{"formula": "Co5Cu", "sg": "Cm", "xc": "rSCAN", "density of states within about 0.4 eV of the Fermi energy [states/eV per atom]": 0.865, "spin polarization near the Fermi level [%]": -68.46, "maximum site-projected spin moment [μB]": 1.870}
{"formula": "tetragonal SrPb2Ti3O9", "sg": "P4mm", "xc": "PBE", "total (electronic + ionic) dielectric constant": 47.4}
{"formula": "monoclinic Zn2CdHg3Te6", "sg": "Cm", "xc": "PBEsol", "mean atomic volume [Å³/atom]": 32.0}
{"formula": "scheelite-type CaSeO4", "case": "neutral Se vacancy defect, 24-atom simulation cell, with respect to the elemental phases", "xc": "LDA", "remark": "doubtful: it includes the strain energy of another functional's geometry", "energy of formation [eV]": 4.52}
{"formula": "trigonal WMoC(11-20) slab", "sg": "P3m1", "case": "film thickness 4.5 Å", "xc": "PBEsol", "specific surface energy [J m-2]": 3.51}
{"formula": "Al5InGa2Se8", "case": "nanosheet", "xc": "PBE", "mixing enthalpy ΔH_mix with respect to In3GaSe4 and Al3GaSe4 in the same 2D structure [meV per atom]": -5.595}
{"formula": "orthorhombic Zr3CN2", "sg": "Immm", "xc": "PBEsol", "density of states within about 0.2 eV of the Fermi energy [states/eV per atom]": 0.286}
{"formula": "cubic Nb4CN3", "sg": "Pm-3m", "xc": "PBE", "density of states within about 0.4 eV of the Fermi energy [states/eV per atom]": 0.482, "highest zone-center phonon frequency of the computed cell [1/cm]": 555.5}
{"formula": "orthorhombic MgZn2O3", "sg": "Cmc21", "xc": "r2SCAN", "mean atomic volume [Å³/atom]": 11.8}
{"formula": "trigonal Ge2Bi2Se5", "sg": "P-3m1", "case": "nanosheet, 1-layer", "xc": "PBE0@PBE", "CBM depth below vacuum [eV]": 4.43}
{"formula": "monoclinic Li5TaO5", "sg": "C2/m", "case": "W at the Ta position, 1-in-6 replacement", "xc": "r2SCAN", "total spin magnetic moment of the cell [μB]": 1, "maximum site-projected spin moment [μB]": 0.386}
{"formula": "hexagonal HfVN2(11-20) slab", "sg": "P-6m2", "case": "film thickness 5.9 Å", "xc": "PBEsol", "specific surface energy [J m-2]": 2.38}
{"formula": "monoclinic InAlO3", "sg": "Cc", "xc": "SevenNet-l3i5 (machine-learned potential)", "ΔH_f [eV per atom]": -2.20}
{"formula": "Mg2SnSiN4", "sg": "Pc", "xc": "PET-OMAD-S (machine-learned potential)", "VRH shear modulus G [GPa]": 76.83, "aggregate Young's modulus Y (VRH) [GPa]": 195.8, "highest zone-center phonon frequency of the computed cell [1/cm]": 813.2}
{"formula": "CuNiSe2", "sg": "P3m1", "xc": "PBEsol", "density of states within about 0.4 eV of the Fermi energy [states/eV per atom]": 0.540}
{"formula": "hexagonal close-packed Re", "case": "neutral vacancy, 48-atom simulation cell, with respect to the elemental phases", "xc": "PBEsol", "energy of formation [eV]": 3.66}
{"formula": "rutile VO2(1 0 0) slab", "case": "film thickness 11.3 Å", "xc": "RPBE", "remark": "doubtful: it includes the strain energy of another functional's geometry", "specific surface energy [J m-2]": 0.27}
{"formula": "trigonal Cu2Al3(10-10) slab", "sg": "P-3m1", "case": "film thickness 10.8 Å", "xc": "PBE", "mean nearest-neighbor separation [Å]": 2.475, "height difference between the highest and lowest nuclei in the film [Å]": 9.644, "shortest interatomic distance d_min [Å]": 2.452}
{"formula": "hexagonal BaAl2P2(11-20) slab", "sg": "P63/mmc", "case": "film thickness 7.9 Å", "xc": "PBE", "specific surface energy [J m-2]": 0.63}
{"formula": "GaAl5N6", "sg": "Cm", "case": "Sn substituting for Al (site 5 of 5), 6.67% Sn", "xc": "LDA", "total spin magnetic moment of the cell [μB]": 0.925, "maximum site-projected spin moment [μB]": 0.168}
{"formula": "rhombohedral ordered Ga0.2Al0.8Sb(11-20) slab", "sg": "R3m", "case": "film thickness 6.6 Å", "xc": "LDA", "remark": "doubtful: the gap is so narrow that the bands may be crossed or inverted", "computed direct band gap [eV]": 0.232, "observed": "Ga0.2Al0.8Sb (alloy, F-43m): band gap = 1.49 eV (300 K, cast ingot, p-type 8.6e17 to 2.8e18 cm-3, optical)"}
{"formula": "rhombohedral In5PAsSb3(11-20) slab", "sg": "R3m", "case": "film thickness 4.5 Å", "xc": "PBEsol", "specific surface energy [J m-2]": 0.38}
{"formula": "Sc6In2CN", "sg": "Fm-3m", "case": "Ga substituting for In, 1 in 8", "xc": "PBE", "energy of substitution [eV]": -0.06}
{"formula": "body-centered cubic Ta(1 1 0) slab", "case": "film thickness 4.6 Å", "xc": "optB88-vdW", "density of states within about 0.2 eV of the Fermi energy [states/eV per atom]": 1.452}
{"formula": "beta-ZrNCl", "case": "nanosheet, N = 3 layers", "xc": "HSEsol", "CBM depth below vacuum [eV]": 4.51}
{"formula": "tetragonal TiTaRu2(1 1 0) slab", "sg": "P4/mmm", "case": "film thickness 8.7 Å", "xc": "r2SCAN+rVV10", "remark": "doubtful: it includes the strain energy of another functional's geometry", "specific surface energy [J m-2]": 2.69}
{"formula": "clausthalite (PbSe)", "case": "(1 1 0) facet, film thickness 19.8 Å", "xc": "SCAN", "CBM depth below vacuum [eV]": 4.20, "observed": "PbSe (Fm-3m): electron affinity = 4.2 eV"}
{"formula": "NiAs-type ZrTe(10-10) slab", "sg": "P63/mmc", "case": "film thickness 9.6 Å", "xc": "PBEsol", "specific surface energy [J m-2]": 0.98}
{"formula": "cubic ordered Mg0.75Zn0.25O", "sg": "Pm-3m", "case": "Cu at the Mg position, 1-in-12 replacement", "xc": "r2SCAN+D3(BJ)", "remark": "doubtful: it includes the strain energy of another functional's geometry", "energy of substitution [eV]": 5.16}
{"formula": "tetragonal ordered Sn0.5Si0.5O2", "sg": "I-4", "case": "Sb at the Si position, 1-in-5 replacement", "xc": "PBEsol", "total spin magnetic moment of the cell [μB]": 0.926, "maximum site-projected spin moment [μB]": 0.094}
{"formula": "rocksalt SnAs", "sg": "Fm-3m", "case": "Si at the As position, 1-in-16 replacement", "xc": "LDA", "energy of substitution [eV]": 0.81}
{"formula": "MgZn3SnSiO8", "sg": "R3m", "xc": "r2SCAN", "total (electronic + ionic) dielectric constant": 13.2}